We ran DFT-PBEsol on polar orthorhombic (Pca21) Hf0.5Zr0.5O2 with Sr on 3.12% of the cation sites and compensating vacancies on 1.56% of the O sites (film orientation (111), biaxial strain 0%, alloy model: one Zr16Hf15SrO63 SQS, domain state: single, tensor axes: 1 = long axis, 3 = P direction from the fluorite reference) (remark: not checked against measurements) and found that its effective thin-film piezoelectric coefficient d33,f (substrate-clamped, along the surface normal) is -2.52 pm/V.

We ran DFT (LDA) on wurtzite AlN with Mg on 16.7% of the cation sites and Hf on 16.7% of the cation sites ((0001) film at -1% biaxial strain, one quasi-random Al32Mg8Hf8N48 cell, single domain) (remark: the same calculation in r2SCAN+rVV10 missed its lab check) and found that its effective thin-film piezoelectric coefficient d33,f (substrate-clamped, along the surface normal) is 9.17 pm/V.

When polar orthorhombic (Pca21) ZrO2 with Y on 6.25% of the cation sites and compensating vacancies on 1.56% of the O sites (film orientation (111), biaxial strain -1%, alloy model: one Zr30Y2O63 SQS, domain state: single, tensor axes: 1 = long axis, 3 = P direction from the fluorite reference) is calculated with r2SCAN+rVV10 (remark: not checked against measurements), the effective thin-film piezoelectric coefficient d33,f (substrate-clamped, along the surface normal) is -2.76 pm/V.

We ran DFT (LDA) on polar orthorhombic (Pca21) Hf0.5Zr0.5O2 with Gd on 6.25% of the cation sites and compensating vacancies on 1.56% of the O sites (film orientation (111), biaxial strain -2%, alloy model: one Hf15Zr15Gd2O63 SQS, domain state: single, tensor axes: 1 = long axis, 3 = P direction from the fluorite reference) (remark: not checked against measurements) and found that its effective thin-film piezoelectric coefficient d33,f (substrate-clamped, along the surface normal) is -3.39 pm/V.